Calculated properties

We ran r²SCAN+rVV10 on a surface O atom (bonded to 2 Al, and to Mo of the adsorbate; accepting an H bond from O; 0.1 Å above the adsorbate-free surface's top heavy atom) beside the adsorbed product of the step O-H* + Mo(NtBu)2(NMe2)2 → O-Mo(NtBu)2(NMe2)* + HNMe2 on hydroxylated α-Al2O3(0001), with 15.3 bridging OH per nm² (coverage 0.73 per nm²) (remark: the product may have lower forms) and found that its d_min(O–Al) is 1.85 Å, its maximum bond distance r_max(O–Al) is 2.00 Å, its d(O–Mo_ads) is 1.90 Å and its H···A contact length of the accepted hydrogen bond (D = O) is 2.23 Å.